DFT results

(10-10) surface of AlN, capped with one OH per top-layer Al and one H per top-layer N, after uptake of 6.5 HCl per nm², 0.93 nm² cell by r2SCAN+rVV10 (remark: a rebuilt layer, which a real surface needn't reach; from a provisional projection; the starting surface has a lower form) => mean ICOHP of the intact back bonds to N after the modification (surface Al bonded to 1 Cl of the added atoms) -5.11 eV